Si at the Σ3 (110) twist grain boundary in bcc Mo, substituting for Mo, 2.37 solute atoms per nm² / r²SCAN / minimum Si-Mo internuclear distance 2.67 Å / Bader charge of the Si solute -0.58 e / normal expansion relative to the clean grain boundary -0.05 Å